First-principles data

Zr2ZnN in P63/mmc
functional: r2SCAN
rms group velocity of electrons at the Fermi energy: 4.85 10⁵ m/s
plasma frequency along the a axis: 4.21 eV
b-axis plasma frequency: 4.21 eV
ħω_p,c: 2.64 eV

CaAg2In in Fm-3m
functional: r2SCAN
rms group velocity of electrons at the Fermi energy: 9.21 10⁵ m/s
plasma frequency along the a axis: 6.42 eV
b-axis plasma frequency: 6.42 eV
ħω_p,c: 6.42 eV

Y2Ga3 in Cmcm
functional: r2SCAN
rms group velocity of electrons at the Fermi energy: 4.60 10⁵ m/s
plasma frequency along the a axis: 3.16 eV
b-axis plasma frequency: 1.98 eV
ħω_p,c: 3.93 eV

Li2BaPt in Pmmn
functional: r2SCAN
rms group velocity of electrons at the Fermi energy: 4.14 10⁵ m/s
plasma frequency along the a axis: 2.04 eV
b-axis plasma frequency: 2.32 eV
ħω_p,c: 2.41 eV

LaFe2Al10 in Cmcm
functional: r2SCAN
rms group velocity of electrons at the Fermi energy: 2.29 10⁵ m/s
plasma frequency along the a axis: 1.82 eV
b-axis plasma frequency: 2.42 eV
ħω_p,c: 1.63 eV

Ta2Al4C5 in R-3m
functional: r2SCAN
rms group velocity of electrons at the Fermi energy: 5.38 10⁵ m/s
plasma frequency along the a axis: 3.52 eV
b-axis plasma frequency: 3.52 eV
ħω_p,c: 0.99 eV

SrPd2Zn2 in I4/mmm
functional: r2SCAN
rms group velocity of electrons at the Fermi energy: 6.37 10⁵ m/s
plasma frequency along the a axis: 4.64 eV
b-axis plasma frequency: 4.64 eV
ħω_p,c: 3.53 eV

Ho2Ni2Sn in P4/mbm
functional: r2SCAN
rms group velocity of electrons at the Fermi energy: 4.78 10⁵ m/s

Zr2AlN in P63/mmc
functional: r2SCAN
rms group velocity of electrons at the Fermi energy: 5.33 10⁵ m/s
plasma frequency along the a axis: 4.27 eV
b-axis plasma frequency: 4.27 eV
ħω_p,c: 3.77 eV

SrPtCd4 in P-6m2
functional: r2SCAN
rms group velocity of electrons at the Fermi energy: 7.16 10⁵ m/s
plasma frequency along the a axis: 4.74 eV
b-axis plasma frequency: 4.74 eV
ħω_p,c: 6.61 eV

Zr3GeN2 in P63/mmc
functional: r2SCAN
rms group velocity of electrons at the Fermi energy: 5.59 10⁵ m/s
plasma frequency along the a axis: 4.22 eV
b-axis plasma frequency: 4.22 eV
ħω_p,c: 3.91 eV

Co7Al3 in P4/mmm
functional: r2SCAN
rms group velocity of electrons at the Fermi energy: 3.28 10⁵ m/s
plasma frequency along the a axis: 4.51 eV
b-axis plasma frequency: 4.51 eV
ħω_p,c: 3.36 eV

RbIr4Sb12 in Im-3
functional: r2SCAN
rms group velocity of electrons at the Fermi energy: 2.62 10⁵ m/s
plasma frequency along the a axis: 1.89 eV
b-axis plasma frequency: 1.89 eV
ħω_p,c: 1.89 eV

MgAg5Al2 in I4/mmm
functional: r2SCAN
rms group velocity of electrons at the Fermi energy: 12.40 10⁵ m/s
plasma frequency along the a axis: 7.17 eV
b-axis plasma frequency: 7.17 eV
ħω_p,c: 7.65 eV

VMo3 in Fm-3m
functional: r2SCAN
rms group velocity of electrons at the Fermi energy: 8.11 10⁵ m/s
plasma frequency along the a axis: 7.44 eV
b-axis plasma frequency: 7.44 eV
ħω_p,c: 7.44 eV

ZrAl4C4 in P-3m1
functional: r2SCAN
rms group velocity of electrons at the Fermi energy: 1.82 10⁵ m/s
plasma frequency along the a axis: 0.84 eV
b-axis plasma frequency: 0.84 eV
ħω_p,c: 0.40 eV

Zr5Si2Bi in I4/mcm
functional: r2SCAN
rms group velocity of electrons at the Fermi energy: 2.39 10⁵ m/s
plasma frequency along the a axis: 2.30 eV
b-axis plasma frequency: 2.30 eV
ħω_p,c: 2.64 eV

SrCa2Zn2 in Cmmm
functional: r2SCAN
rms group velocity of electrons at the Fermi energy: 5.27 10⁵ m/s
plasma frequency along the a axis: 5.23 eV
b-axis plasma frequency: 2.88 eV
ħω_p,c: 4.32 eV

zirconium tin carbide MAX phase in P63/mmc
functional: r2SCAN
rms group velocity of electrons at the Fermi energy: 6.62 10⁵ m/s

CrB-type HfAl
functional: r2SCAN
rms group velocity of electrons at the Fermi energy: 5.74 10⁵ m/s
plasma frequency along the a axis: 6.51 eV
b-axis plasma frequency: 3.60 eV
ħω_p,c: 3.82 eV

Y6C2N in C2/m
functional: r2SCAN
rms group velocity of electrons at the Fermi energy: 3.31 10⁵ m/s
plasma frequency along the a axis: 2.26 eV
b-axis plasma frequency: 3.08 eV
ħω_p,c: 2.12 eV

Sr4Nb3O10 in I4/mmm
functional: r2SCAN
rms group velocity of electrons at the Fermi energy: 5.24 10⁵ m/s
plasma frequency along the a axis: 4.24 eV
b-axis plasma frequency: 4.24 eV
ħω_p,c: 1.42 eV

half-Heusler MgPtSb in F-43m
functional: r2SCAN
rms group velocity of electrons at the Fermi energy: 8.94 10⁵ m/s
plasma frequency along the a axis: 6.35 eV
b-axis plasma frequency: 6.35 eV
ħω_p,c: 6.35 eV

Zr2GeTe in R3m
functional: r2SCAN
rms group velocity of electrons at the Fermi energy: 3.03 10⁵ m/s
plasma frequency along the a axis: 1.05 eV
b-axis plasma frequency: 1.05 eV
ħω_p,c: 0.74 eV

Zr4TcZn3 in P4/mmm
functional: r2SCAN
rms group velocity of electrons at the Fermi energy: 3.66 10⁵ m/s
plasma frequency along the a axis: 3.33 eV
b-axis plasma frequency: 3.33 eV
ħω_p,c: 1.92 eV

Ba2Ga in C2/m
functional: r2SCAN
rms group velocity of electrons at the Fermi energy: 2.15 10⁵ m/s
plasma frequency along the a axis: 1.36 eV
b-axis plasma frequency: 2.35 eV
ħω_p,c: 1.54 eV
difference between the maximum and minimum plasma frequencies (r2SCAN): 0.99 eV

Ti4Rh3 in I4/mmm
functional: r2SCAN
rms group velocity of electrons at the Fermi energy: 3.13 10⁵ m/s
plasma frequency along the a axis: 4.69 eV
b-axis plasma frequency: 4.69 eV
ħω_p,c: 2.42 eV

TiTaOs2 in Fm-3m
functional: r2SCAN
rms group velocity of electrons at the Fermi energy: 4.02 10⁵ m/s
plasma frequency along the a axis: 4.59 eV
b-axis plasma frequency: 4.59 eV
ħω_p,c: 4.59 eV

Pt5HgP in P4/mmm
functional: r2SCAN
rms group velocity of electrons at the Fermi energy: 5.39 10⁵ m/s
plasma frequency along the a axis: 4.59 eV
b-axis plasma frequency: 4.59 eV
ħω_p,c: 3.95 eV

Zr2V3Ni in P63/mmc
functional: r2SCAN
rms group velocity of electrons at the Fermi energy: 2.24 10⁵ m/s
plasma frequency along the a axis: 2.11 eV
b-axis plasma frequency: 2.11 eV
ħω_p,c: 3.12 eV

Y2Se in R-3m
functional: r2SCAN
rms group velocity of electrons at the Fermi energy: 2.88 10⁵ m/s
plasma frequency along the a axis: 2.04 eV
b-axis plasma frequency: 2.04 eV
ħω_p,c: 2.37 eV

RbSrNb2O6 in P4/mmm
functional: r2SCAN
rms group velocity of electrons at the Fermi energy: 6.21 10⁵ m/s
plasma frequency along the a axis: 3.77 eV
b-axis plasma frequency: 3.77 eV
ħω_p,c: 3.87 eV